Calculated properties

r²SCAN+rVV10 predicts that Hf1 S6 Te2 (space group C2/m, #12) has a hole effective mass at 6° from the normal to the ab plane of 0.20 m0, an effective mass of holes in the b direction of 0.95 m0 and a hole eff. mass (6° from a) of 4.9 m0.

r²SCAN+rVV10 gives Ba3 Ge1 P4 (space group Pnma, #62) an effective mass of holes in the b direction of 0.41 m0, a hole eff. mass (a direction) of 0.95 m0 and a m*h,∥c of 1.6 m0.